Simulation summary

formula; symmetry; case; theory; remark; result
ordered BaZr0.5Ti0.5O3; Amm2; +3.38% shear deformation between [010] and [100]; PBE+U; doubtful; hole conductivity effective mass (directional harmonic mean) 1.208 m0
LaAg2In; Fm-3m; +3% biaxial strain in the (110) plane; SCAN; -; "D(E) averaged from about 0.2 eV below to about 0.2 eV above EF 0.381 states/eV per atom; mean carrier speed at the Fermi energy 6.258 10⁵ m/s; E(ε) − E(0) 10.01 meV/atom; mean biaxial stress (tension positive) 2.454 GPa"
ZrTiPd2Sn2; P-4m2; at 6 GPa; PBE; -; atomic volume 20.0 Å3/atom
ScTaN2; P63/mmc; +2.25% shear deformation between [11-20] and [0001]; PBEsol; -; "D(E) averaged from about 0.2 eV below to about 0.2 eV above EF 0.018 states/eV per atom; E(ε) − E(0) 3.511 meV/atom; shear stress component 4.673 GPa"